brucite-type H₂NiO₂, two-dimensional structure, thickness of 4 layers | LDA+U | net magnetic moment: 0.40 μB per atom